When ReMo3S8 (Pmm2) (+1% biaxial strain in the (010) plane) is calculated with PBE+D3(BJ), the density of states within about 0.4 eV of the Fermi energy is 0.252 states/eV per atom, the E_strain is 2.315 meV atom⁻¹ and the mean in-plane stress σ∥ (positive = tensile) is 2.179 GPa.
We ran r2SCAN meta-GGA on Co7Ti4Ge3Si3 (R3m) (remark: doubtful: the average over energy may be far from the value at the Fermi level itself, and can even change the other way) and found that its density of states within about 0.4 eV of the Fermi energy is 0.717 states/eV per atom.